DFT results

[r²SCAN] TcRu3Ge4 (P21, No. 4): net magnetic moment μ = 0.00 μ_B/atom
[r²SCAN] Rb2U3O8(IO3)4 (P-1, No. 2): net magnetic moment μ = 0.00 μ_B/atom